Relaxed structures from a DFT study of Cr on Ge's site at the perfect screw dislocation in Ge (Fd-3m)

They can include metastable forms and reference structures, such as a clean host or a free molecule. Learned potentials proposed many of the starting structures, and made any amorphous part.

The defect in the dipole's cell (CrGe575, net moment 3.8 μB), relaxed in r2SCAN:
576
Lattice="21.2816 -19.7002 2.0054 20.7081 19.7002 -2.014 0 0 16.0607" pbc="T T T"
Ge 30.176 10.248 -0.988
Ge 27.842 9.474 -0.762
Ge 13.865 6.905 -0.662
Ge 13.869 9.364 -0.731
Ge 25.531 6.192 -0.55
Ge 16.186 10.208 -0.59
Ge 23.177 10.285 -0.564
Ge 16.184 12.671 -0.562
Ge 25.488 13.591 -0.605
Ge 18.555 6.139 -0.49
Ge 20.87 6.982 -0.476
Ge 20.858 9.443 -0.525
Ge 23.167 12.749 -0.517
Ge 18.499 13.511 -0.482
Ge 18.59 3.68 -0.339
Ge 18.473 15.971 -0.35
Ge 20.779 16.824 -0.322
Ge 20.713 19.281 -0.066
Ge 16.449 0.378 -0.03
Ge 40.803 0.404 -0.009
Ge 14.19 -0.475 0.051
Ge 5.836 0.474 0.084
Ge 30.112 0.545 0.3
Ge 35.926 3.543 0.333
Ge 25.759 -3.663 0.412
Ge 14.115 -2.94 0.378
Ge 5.712 2.922 0.373
Ge 28.078 -2.818 0.554
Ge 8.045 3.673 0.629
Ge 11.835 -3.877 0.672
Ge 8.044 6.152 0.731
Ge 11.826 -6.298 0.755
Cr 33.682 2.498 0.806
Ge 30.461 -6.965 0.865
Ge 31.367 6.964 0.918
Ge 10.359 9.424 1.005
Ge 31.357 9.425 0.967
Ge 9.472 -6.99 1.092
Ge 10.359 6.956 1.088
Ge 32.776 -6.157 1.215
Ge 29.009 6.271 1.238
Ge 12.695 10.2 1.228
Ge 32.764 -3.673 1.305
Ge 29.002 3.85 1.339
Ge 26.681 10.288 1.295
Ge 7.064 -2.774 1.44
Ge 12.753 2.799 1.404
Ge 15.051 6.107 1.394
Ge 17.361 9.404 1.434
Ge 24.353 9.47 1.426
Ge 26.675 12.757 1.35
Ge 15.003 13.513 1.418
Ge 35.077 -2.866 1.541
Ge 22.046 6.168 1.54
Ge 17.371 6.942 1.49
Ge 24.362 7.009 1.466
Ge 19.679 10.244 1.48
Ge 19.668 12.704 1.52
Ge 21.982 13.547 1.513
Ge 4.749 -3.64 1.561
Ge 26.719 2.918 1.607
Ge 15.072 3.644 1.551
Ge 10.755 -0.567 1.677
Ge 19.767 2.857 1.703
Ge 22.075 3.706 1.683
Ge 21.949 16.005 1.655
Ge 34.944 -0.377 1.778
Ge 26.65 0.453 1.921
Ge 17.543 -0.453 2.038
Ge 24.39 -0.398 1.999
Ge 2.287 0.44 1.981
Ge 12.972 0.37 1.966
Ge 19.846 0.401 1.986
Ge 37.291 0.396 1.963
Ge 6.974 -0.338 2.113
Ge 20.029 -16.839 2.271
Ge 22.336 -15.986 2.294
Ge 22.24 -3.7 2.306
Ge 17.596 -2.912 2.282
Ge 24.547 -2.846 2.35
Ge 37.207 2.852 2.301
Ge 22.316 -13.527 2.435
Ge 19.952 -7.007 2.444
Ge 15.288 -3.756 2.387
Ge 4.539 3.742 2.385
Ge 17.629 -12.79 2.483
Ge 24.631 -12.685 2.51
Ge 17.638 -10.321 2.536
Ge 24.632 -10.224 2.546
Ge 19.957 -9.471 2.489
Ge 15.3 -6.215 2.53
Ge 22.267 -6.16 2.452
Ge 15.314 -13.676 2.58
Ge 26.956 -6.92 2.62
Ge 10.625 -2.893 2.618
Ge 12.983 -9.502 2.747
Ge 26.949 -9.379 2.685
Ge 12.987 -7.05 2.75
Ge 29.31 -3.647 2.691
Ge 32.457 3.736 2.683
Ge 29.293 -6.121 2.811
Ge 9.2 3.009 2.762
Ge 32.502 6.157 2.903
Ge 9.103 0.599 3.046
Ge 30.104 0.635 2.956
Ge 30.177 10.267 3.035
Ge 33.978 -7.044 3.22
Ge 8.3 -6.13 3.17
Ge 11.548 6.116 3.167
Ge 8.314 -3.655 3.285
Ge 31.62 -2.876 3.341
Ge 30.177 3.049 3.307
Ge 11.553 3.645 3.314
Ge 27.849 7.019 3.304
Ge 13.863 9.402 3.288
Ge 27.845 9.48 3.286
Ge 13.872 6.934 3.359
Ge 16.186 10.225 3.418
Ge 23.174 10.276 3.448
Ge 16.174 12.69 3.441
Ge 25.485 13.577 3.397
Ge 36.265 -3.716 3.544
Ge 18.549 6.129 3.521
Ge 25.527 6.2 3.474
Ge 20.865 6.974 3.535
Ge 20.856 9.435 3.485
Ge 23.166 12.737 3.493
Ge 18.493 13.52 3.531
Ge 3.544 -2.836 3.627
Ge 16.266 2.818 3.618
Ge 25.547 3.74 3.608
Ge 38.582 -2.9 3.674
Ge 23.242 2.893 3.717
Ge 18.579 3.668 3.67
Ge 18.466 15.982 3.665
Ge 20.773 16.829 3.695
Ge 38.526 -0.442 3.911
Ge 27.983 -0.332 3.88
Ge 3.378 -0.391 3.979
Ge 21.011 -0.421 4.024
Ge 16.311 0.37 3.992
Ge 23.295 0.437 3.995
Ge 33.954 0.44 3.971
Ge 40.829 0.405 3.975
Ge 20.692 19.284 3.974
Ge 13.991 -0.49 4.101
Ge 5.636 0.46 4.063
Ge 23.516 -16.807 4.273
Ge 18.831 -16.026 4.306
Ge 18.766 -3.732 4.306
Ge 21.072 -2.878 4.282
Ge 31.762 -0.551 4.29
Ge 18.788 -6.193 4.445
Ge 25.748 -3.639 4.424
Ge 14.112 -2.94 4.392
Ge 5.711 2.923 4.388
Ge 36.036 3.642 4.411
Ge 18.826 -13.567 4.464
Ge 25.805 -13.501 4.521
Ge 21.143 -12.722 4.452
Ge 21.138 -10.261 4.498
Ge 23.457 -9.417 4.538
Ge 16.474 -7.034 4.524
Ge 23.454 -6.954 4.486
Ge 28.062 -2.771 4.541
Ge 14.142 -12.803 4.633
Ge 16.472 -9.495 4.559
Ge 25.773 -6.107 4.581
Ge 11.779 -3.689 4.648
Ge 33.684 2.869 4.579
Ge 28.126 -12.685 4.694
Ge 14.16 -10.345 4.702
Ge 28.128 -10.227 4.708
Ge 7.99 3.861 4.683
Ge 11.781 -6.169 4.756
Ge 8 6.28 4.761
Ge 30.466 -6.982 4.886
Ge 31.336 7.003 4.944
Ge 30.457 -9.443 4.961
Ge 10.363 9.43 5.021
Ge 31.343 9.452 5.003
Ge 9.464 -6.967 5.119
Ge 10.354 6.969 5.097
Ge 32.82 -6.287 5.215
Ge 32.829 -3.864 5.285
Ge 29.03 6.165 5.278
Ge 12.692 10.213 5.272
Ge 26.66 10.316 5.31
Ge 7.075 -2.816 5.42
Ge 29.01 3.685 5.403
Ge 15.05 6.091 5.406
Ge 17.363 9.4 5.439
Ge 24.345 9.472 5.444
Ge 26.657 12.772 5.372
Ge 15.012 13.493 5.448
Ge 12.766 2.76 5.451
Ge 17.371 6.935 5.502
Ge 24.351 7.011 5.484
Ge 19.682 10.241 5.491
Ge 19.673 12.704 5.527
Ge 21.99 13.549 5.523
Ge 4.756 -3.661 5.56
Ge 35.105 -2.913 5.565
Ge 26.694 2.924 5.638
Ge 15.083 3.623 5.57
Ge 22.036 6.172 5.556
Ge 9.072 0.551 5.688
Ge 19.757 2.86 5.717
Ge 22.063 3.712 5.698
Ge 21.961 16.011 5.662
Ge 35.179 -0.444 5.875
Ge 26.833 0.473 5.905
Ge 17.539 -0.456 6.004
Ge 6.856 -0.388 5.976
Ge 24.516 -0.388 6.01
Ge 2.285 0.437 6.048
Ge 19.823 0.402 5.974
Ge 37.443 0.384 5.986
Ge 12.854 0.325 6.13
Ge 20.029 -16.841 6.271
Ge 22.339 -15.994 6.3
Ge 22.249 -3.688 6.326
Ge 17.588 -2.912 6.288
Ge 37.262 2.827 6.342
Ge 22.322 -13.534 6.447
Ge 15.283 -3.761 6.406
Ge 24.561 -2.836 6.376
Ge 4.537 3.74 6.396
Ge 17.648 -12.759 6.498
Ge 24.637 -12.691 6.525
Ge 19.965 -9.455 6.506
Ge 19.96 -6.995 6.463
Ge 15.3 -6.22 6.536
Ge 22.276 -6.149 6.47
Ge 15.329 -13.598 6.602
Ge 17.648 -10.298 6.552
Ge 24.631 -10.232 6.56
Ge 26.951 -6.949 6.627
Ge 9.201 2.875 6.628
Ge 12.976 -9.498 6.731
Ge 26.957 -9.416 6.692
Ge 12.978 -7.037 6.714
Ge 29.272 -3.658 6.672
Ge 32.503 3.648 6.75
Ge 29.274 -6.129 6.817
Ge 10.627 -3.021 6.782
Ge 31.725 -0.603 6.931
Ge 32.516 6.122 6.865
Ge 10.724 -0.611 7.064
Ge 30.166 10.273 7.061
Ge 8.278 -6.125 7.198
Ge 31.625 -3.015 7.212
Ge 11.527 6.108 7.174
Ge 33.974 -7.029 7.285
Ge 8.275 -3.656 7.335
Ge 11.511 3.635 7.296
Ge 27.831 7.038 7.279
Ge 13.87 9.361 7.295
Ge 27.834 9.489 7.276
Ge 30.194 2.892 7.413
Ge 13.866 6.902 7.366
Ge 16.189 10.199 7.431
Ge 25.487 13.591 7.427
Ge 18.555 6.142 7.54
Ge 25.521 6.199 7.486
Ge 20.858 9.444 7.505
Ge 23.177 10.285 7.467
Ge 16.19 12.657 7.452
Ge 23.166 12.749 7.514
Ge 18.502 13.506 7.544
Ge 36.275 -3.747 7.568
Ge 3.567 -2.841 7.631
Ge 16.286 2.827 7.646
Ge 25.53 3.74 7.64
Ge 20.871 6.982 7.556
Ge 38.581 -2.908 7.7
Ge 23.227 2.894 7.73
Ge 18.592 3.682 7.694
Ge 18.48 15.966 7.675
Ge 20.785 16.821 7.704
Ge 33.858 0.336 7.845
Ge 38.531 -0.454 7.984
Ge 3.521 -0.391 7.998
Ge 20.985 -0.42 8.015
Ge 27.857 -0.385 8.035
Ge 16.45 0.379 8.001
Ge 23.286 0.435 7.965
Ge 40.812 0.404 8.019
Ge 20.724 19.277 7.959
Ge 14.192 -0.473 8.082
Ge 5.839 0.471 8.111
Ge 23.51 -16.804 8.295
Ge 18.861 -16.022 8.319
Ge 18.758 -3.726 8.318
Ge 21.064 -2.876 8.294
Ge 30.073 0.557 8.318
Ge 25.754 -3.662 8.441
Ge 14.116 -2.938 8.409
Ge 5.713 2.92 8.4
Ge 36.072 3.62 8.423
Ge 18.835 -13.564 8.475
Ge 25.807 -13.501 8.544
Ge 21.149 -12.721 8.463
Ge 21.142 -10.262 8.511
Ge 16.466 -7.031 8.541
Ge 23.452 -6.96 8.501
Ge 18.781 -6.188 8.459
Ge 16.471 -9.492 8.576
Ge 23.458 -9.42 8.552
Ge 25.772 -6.125 8.593
Ge 28.071 -2.816 8.584
Ge 33.757 2.759 8.58
Ge 14.144 -12.778 8.655
Ge 14.143 -10.309 8.718
Ge 11.836 -3.875 8.704
Ge 8.045 3.671 8.656
Ge 28.12 -12.665 8.76
Ge 28.124 -10.212 8.753
Ge 11.826 -6.295 8.787
Ge 8.043 6.15 8.761
Ge 30.461 -6.972 8.894
Ge 31.355 6.97 8.946
Ge 30.461 -9.439 8.977
Ge 10.357 9.417 9.035
Ge 31.358 9.432 9.007
Ge 9.468 -6.972 9.135
Ge 10.358 6.951 9.118
Ge 32.777 -6.171 9.244
Ge 32.778 -3.693 9.339
Ge 28.999 6.281 9.27
Ge 12.694 10.189 9.257
Ge 26.678 10.292 9.334
Ge 12.753 2.799 9.435
Ge 28.997 3.861 9.367
Ge 15.05 6.108 9.425
Ge 26.673 12.761 9.387
Ge 15.019 13.459 9.446
Ge 7.065 -2.776 9.472
Ge 17.37 6.944 9.521
Ge 24.361 7.012 9.505
Ge 17.36 9.405 9.464
Ge 24.35 9.473 9.462
Ge 19.678 10.243 9.51
Ge 21.981 13.547 9.544
Ge 4.748 -3.64 9.592
Ge 35.111 -2.94 9.585
Ge 26.718 2.922 9.642
Ge 15.072 3.645 9.582
Ge 22.045 6.169 9.575
Ge 19.667 12.703 9.55
Ge 10.754 -0.566 9.708
Ge 19.767 2.859 9.741
Ge 22.076 3.708 9.727
Ge 21.948 16.005 9.687
Ge 34.989 -0.49 9.867
Ge 24.383 -0.396 10.032
Ge 2.295 0.439 10.008
Ge 12.972 0.371 9.997
Ge 19.846 0.403 10.019
Ge 37.308 0.371 9.995
Ge 26.642 0.456 9.955
Ge 17.544 -0.452 10.07
Ge 6.973 -0.34 10.144
Ge 20.037 -16.84 10.294
Ge 22.342 -15.985 10.319
Ge 22.239 -3.698 10.336
Ge 17.597 -2.911 10.313
Ge 15.288 -3.756 10.418
Ge 24.545 -2.845 10.381
Ge 37.263 2.82 10.374
Ge 4.542 3.74 10.413
Ge 22.318 -13.526 10.464
Ge 17.652 -12.77 10.511
Ge 24.632 -12.686 10.54
Ge 19.963 -9.463 10.519
Ge 19.955 -7.002 10.474
Ge 22.269 -6.157 10.483
Ge 15.331 -13.611 10.609
Ge 17.646 -10.307 10.566
Ge 24.632 -10.225 10.576
Ge 26.955 -6.923 10.649
Ge 15.301 -6.214 10.561
Ge 10.624 -2.892 10.65
Ge 26.948 -9.381 10.715
Ge 29.31 -3.656 10.714
Ge 32.567 3.626 10.727
Ge 12.986 -9.5 10.78
Ge 12.988 -7.049 10.781
Ge 29.292 -6.128 10.839
Ge 9.198 3.009 10.792
Ge 32.55 6.097 10.868
Ge 30.107 0.592 10.957
Ge 9.102 0.599 11.078
Ge 30.184 10.253 11.078
Ge 33.98 -7.06 11.249
Ge 8.298 -6.126 11.212
Ge 11.547 6.115 11.198
Ge 8.313 -3.651 11.323
Ge 30.216 2.999 11.28
Ge 11.551 3.644 11.345
Ge 27.858 7.014 11.347
Ge 13.862 9.399 11.321
Ge 27.849 9.476 11.321
Ge 31.623 -2.898 11.364
Ge 13.871 6.932 11.391
Ge 25.482 13.58 11.431
Ge 25.534 6.199 11.509
Ge 20.853 9.437 11.518
Ge 16.187 10.217 11.457
Ge 23.171 10.278 11.481
Ge 16.177 12.678 11.485
Ge 23.163 12.74 11.526
Ge 36.298 -3.794 11.567
Ge 16.264 2.818 11.65
Ge 18.546 6.132 11.554
Ge 20.863 6.976 11.568
Ge 18.494 13.516 11.565
Ge 38.594 -2.918 11.702
Ge 3.543 -2.836 11.659
Ge 18.576 3.67 11.704
Ge 25.571 3.74 11.656
Ge 18.467 15.976 11.701
Ge 20.773 16.827 11.728
Ge 23.258 2.894 11.757
Ge 38.551 -0.458 11.942
Ge 27.981 -0.343 11.903
Ge 3.378 -0.391 12.011
Ge 16.31 0.37 12.023
Ge 23.299 0.437 12.032
Ge 33.981 0.365 11.997
Ge 40.846 0.398 12.001
Ge 20.692 19.282 12.01
Ge 13.99 -0.49 12.132
Ge 21.013 -0.419 12.058
Ge 5.636 0.46 12.094
Ge 23.521 -16.808 12.3
Ge 18.864 -16.032 12.339
Ge 18.767 -3.731 12.338
Ge 21.074 -2.877 12.314
Ge 31.764 -0.58 12.306
Ge 14.112 -2.94 12.423
Ge 5.709 2.923 12.419
Ge 36.082 3.625 12.449
Ge 18.83 -13.571 12.497
Ge 21.146 -12.723 12.483
Ge 21.14 -10.261 12.528
Ge 23.454 -6.955 12.516
Ge 18.79 -6.191 12.476
Ge 25.747 -3.642 12.452
Ge 25.804 -13.503 12.551
Ge 16.478 -9.494 12.591
Ge 23.458 -9.418 12.568
Ge 16.476 -7.032 12.555
Ge 25.773 -6.111 12.611
Ge 28.063 -2.781 12.566
Ge 33.767 2.787 12.64
Ge 14.168 -12.797 12.672
Ge 28.125 -12.688 12.724
Ge 14.164 -10.339 12.736
Ge 28.125 -10.232 12.738
Ge 11.778 -3.69 12.68
Ge 7.988 3.86 12.714
Ge 11.782 -6.17 12.789
Ge 7.998 6.28 12.792
Ge 30.462 -6.992 12.915
Ge 30.454 -9.451 12.991
Ge 31.385 6.913 12.97
Ge 31.367 9.391 13.021
Ge 10.353 6.969 13.128
Ge 10.361 9.43 13.053
Ge 9.469 -6.975 13.157
Ge 32.816 -6.307 13.242
Ge 32.826 -3.891 13.31
Ge 29.06 6.136 13.303
Ge 12.691 10.212 13.305
Ge 26.661 10.313 13.342
Ge 29.117 3.657 13.444
Ge 15.049 6.092 13.439
Ge 26.657 12.77 13.402
Ge 7.072 -2.813 13.454
Ge 12.763 2.76 13.482
Ge 17.368 6.937 13.537
Ge 24.353 7.01 13.516
Ge 17.361 9.401 13.479
Ge 24.345 9.471 13.475
Ge 19.68 10.242 13.525
Ge 15.008 13.491 13.492
Ge 4.753 -3.659 13.594
Ge 35.129 -3.013 13.566
Ge 15.079 3.623 13.601
Ge 22.038 6.171 13.586
Ge 19.671 12.705 13.563
Ge 21.988 13.551 13.557
Ge 9.07 0.551 13.72
Ge 19.759 2.859 13.747
Ge 26.762 2.918 13.671
Ge 22.066 3.712 13.729
Ge 21.959 16.012 13.698
Ge 35.237 -0.583 13.837
Ge 26.856 0.467 13.943
Ge 17.539 -0.457 14.035
Ge 6.854 -0.385 14.01
Ge 24.53 -0.388 14.043
Ge 19.823 0.402 14.006
Ge 37.452 0.37 14
Ge 2.285 0.436 14.081
Ge 12.852 0.325 14.161
Ge 20.05 -16.848 14.306
Ge 22.352 -15.996 14.331
Ge 17.588 -2.914 14.319
Ge 15.283 -3.763 14.436
Ge 22.254 -3.688 14.356
Ge 24.567 -2.837 14.407
Ge 37.274 2.814 14.399
Ge 4.537 3.741 14.429
Ge 22.322 -13.536 14.479
Ge 17.652 -12.764 14.531
Ge 19.966 -9.457 14.537
Ge 19.962 -6.995 14.494
Ge 22.278 -6.15 14.501
Ge 15.337 -13.61 14.645
Ge 24.636 -12.693 14.556
Ge 17.65 -10.302 14.584
Ge 24.629 -10.235 14.591
Ge 15.3 -6.223 14.568
Ge 26.954 -9.42 14.723
Ge 12.978 -7.042 14.745
Ge 26.948 -6.955 14.657
Ge 29.267 -3.669 14.697
Ge 9.199 2.876 14.66
Ge 12.981 -9.504 14.765
Ge 29.269 -6.137 14.846
Ge 10.626 -3.021 14.812
Ge 31.748 -0.628 14.935
Ge 32.713 3.542 14.893
Ge 32.554 6.043 14.919
Ge 10.723 -0.611 15.095
Ge 8.279 -6.126 15.228
Ge 31.616 -3.029 15.228
Ge 11.527 6.109 15.205
Ge 33.971 -7.03 15.319
Ge 11.51 3.636 15.328
Ge 27.847 7.021 15.303
Ge 8.274 -3.656 15.365
Ge 30.299 2.883 15.497
Ge 36.27 -3.747 15.616
Ge 33.922 0.365 15.636
Ge 38.578 -2.907 15.734
Ge 3.564 -2.839 15.665
Ge 16.284 2.826 15.675
Ge 25.552 3.733 15.656
Ge 23.241 2.891 15.752
Ge 38.519 -0.453 16.017
Ge 3.518 -0.39 16.033
Ge 20.989 -0.421 16.044
Ge 23.292 0.432 15.994
Ge 27.887 -0.386 16.073
Ge 23.511 -16.805 16.331
Ge 18.868 -16.036 16.346
Ge 18.759 -3.727 16.349
Ge 21.066 -2.877 16.324
Ge 18.83 -13.576 16.512
Ge 21.144 -12.727 16.495
Ge 21.139 -10.266 16.542
Ge 23.452 -6.962 16.532
Ge 18.782 -6.189 16.49
Ge 25.807 -13.5 16.576
Ge 16.472 -9.494 16.608
Ge 23.456 -9.423 16.583
Ge 16.467 -7.033 16.573
Ge 25.772 -6.126 16.624
Ge 14.152 -12.783 16.699
Ge 28.121 -12.663 16.792
Ge 14.148 -10.314 16.751
Ge 28.125 -10.209 16.785
Ge 30.461 -9.433 17.008
